Task: estimate the HSE06 result for a Co(Ge) center in quartz-type GeO2 (remark: this charge state isn't settled).
Answer: shortest Co–O bond length, q = +3 1.73 Å, off-center displacement of Co (charge state +3) 1.93 Å, shortest Co–O bond length, q = 0 1.76 Å, off-center displacement of Co (charge state 0) 0.03 Å, shortest Co–O bond length, q = -1 1.83 Å and off-center displacement of Co (charge state -1) 0.06 Å

Task: estimate the DD-RSH-CAM result for interstitial Co in HfZrO4 in P21 (an ordered alloy) (remark: this charge state isn't settled).
Answer: shortest Co–O bond length, q = +5 1.81 Å, shortest Co–O bond length, q = +3 1.83 Å, shortest Co–O bond length, q = +2 1.91 Å, shortest Co–O bond length, q = +1 1.97 Å, shortest Co–O bond length, q = 0 1.96 Å and shortest Co–O bond length, q = -1 2.02 Å

Q: What does DD-RSH-CAM give for Co on Ga's site in α-Ga2O3 in R-3c?
A: The shortest Co–O bond length, q = +2 is 1.87 Å, the off-center displacement of Co (charge state +2) is 0.19 Å, the shortest Co–O bond length, q = 0 is 1.90 Å, the off-center displacement of Co (charge state 0) is 0.05 Å, the shortest Co–O bond length, q = -1 is 2.02 Å and the off-center displacement of Co (charge state -1) is 0.06 Å.

Q: What does HSE06 give for Co on Y's site in rhombohedral YOF in R-3m (remark: this charge state isn't settled)?
A: The shortest Co–O bond length, q = +3 is 1.83 Å and the off-center displacement of Co (charge state +3) is 0.72 Å.